diamond cubic Si in Fd-3m, Re on Si's site, charge 0, spin 1/2, about D2d symmetry, nucleus: Si with 4 Si at 2.35 to 2.36 Å, 3.86 Å from the atom with the most spin, mean of 8 alike / DD-PBE0 on HSE06 geometries (remark: a mean over unlike nuclei or directions; the isotropic part lacks core polarization) / Fermi-contact hyperfine coupling a for silicon-29 -17.5 MHz / b(²⁹Si) (A∥ = a + 2b) -2.20 MHz
3C-SiC in F-43m, B on Si's site, 3C polytype, charge 0, spin 1/2, about C3v symmetry, nucleus: Si with 4 C at 1.89 Å, 3.47 Å from the atom with the most spin, mean of 3 alike / HSE06 (remark: the isotropic part lacks core polarization) / Fermi-contact hyperfine coupling a for silicon-29 2.96 MHz / b(²⁹Si) (A∥ = a + 2b) -0.33 MHz
α-quartz SiO2 in P3221, Ge on Si's site next to a vacancy of O, charge -1, spin 1/2, about C1 symmetry, nucleus: Si with 4 O at 1.57 to 1.63 Å, 3.27 Å from the atom with the most spin / PBEsol on HSE06 geometries (remark: a lower, rearranged state exists; the isotropic part lacks core polarization) / Fermi-contact hyperfine coupling a for silicon-29 -37.9 MHz / b(²⁹Si) (A∥ = a + 2b) -2.57 MHz
beta-Si3N4, C substitutional on Si adjacent to a C substitutional on Si, charge +1, spin 1/2, about Cs symmetry, nucleus: Si with 4 N at 1.73 to 1.79 Å, 1.79 Å from the atom with the most spin / DD-PBE0 on HSE06 geometries (remark: the isotropic part lacks core polarization) / Fermi-contact hyperfine coupling a for silicon-29 34.3 MHz / b(²⁹Si) (A∥ = a + 2b) -0.63 MHz